DFT results

[r²SCAN+rVV10] clean (-111)-oriented monoclinic ZrO2 surface, surface Zr atom (bonded to 6 O, and to F of the adsorbate; 1.3 Å below the adsorbate-free surface's top heavy atom) beside reacted SiMe3F (split into C3H9Si (on O) and F (on Zr)), surface coverage 0.75 nm⁻² (remark: other products may be lower): smallest bonded Zr–O distance = 2.06 Å, largest bond length d(Zr–O) = 2.25 Å, distance from surface Zr to the bonded F atom of the adsorbate = 2.06 Å